DFT results

| Formula | Space group | Case | Functional | Result |
|---|---|---|---|---|
| KSr2Cu2I2 | P-6m2 | wavelength: 633, thickness: 10 | r²SCAN, for the best-conducting or the mean polarisation | energy of the lowest-lying plasmon mode for the most conducting or the mean polarization 11.01 eV; photon energy at which the interband ε2 reaches 1 for the best-conducting or the mean polarization 0.89 eV |
| LiYAu4 | F-43m | - | DFT-r2SCAN | mass per unit volume 12.46 g/cm^3; signed distance to the hull of all other phases (positive above) 147 meV/atom; cohesion energy 3.77 eV per atom; total DOS at the Fermi energy 0.50 per eV per atom |
| KAu3S2 | P-3m1 | - | r²SCAN with spin-orbit coupling | VBM spin splitting (r2SCAN) 0.000 meV; αR (VBM, r2SCAN) 0.00 eV Å; r2SCAN spin splitting at the conduction band minimum 0.000 meV; r2SCAN Rashba coefficient αR at the CBM 0.00 eV Å; valley splitting at the valence band maximum (r2SCAN) 0.000 meV |
| MgAl2Si2 | P-3m1 | - | DFT-PBEsol | phonon-limited resistivity along the most conductive direction at room temperature 45.18 μΩ-cm; ρ_max/ρ_min over crystal directions 1.06; electron-phonon resistivity at 77 K in the Ziman approximation 7.25 μΩ-cm; temperature coefficient of the phonon-limited resistivity at room temperature 0.37 % per K; Drude relaxation time at room temperature 12.2 fs; ħω_p (PBEsol) 2.96 eV |